DFT results

Q: What does LAK on r2SCAN geometries give for an In atom (bonded to 6 O; 3.74 Å from the defect) at an O vacancy (charge +2; the missing O was bonded to 2 In, 1 Ga and 1 Zn; nearest metals Zn at 2.3 Å, In at 2.5 Å, In at 2.7 Å, Ga at 2.9 Å and In at 3.1 Å) in amorphous In-Ga-Zn-O (In:Ga:Zn = 3:1:1) (remark: such values missed their lab check, which had only other elements; a learned potential made the glass)?
A: The C_Q (e²qQ/h) of ¹¹⁵In is 240 MHz.